First-principles data

* monoclinic BiGa₂N₃ [Cm]: GGA-PBEsol Bi-site bond length averaged over the 4 nearest neighbours 2.335 Å
* InAlGa2As2Bi2 [Pm]: GGA-PBEsol Bi-site bond length averaged over the 4 nearest neighbours 2.762 Å
* monoclinic BiGa₂AlP₄ [Pm]: GGA-PBE Bi-site bond length averaged over the 4 nearest neighbours 2.755 Å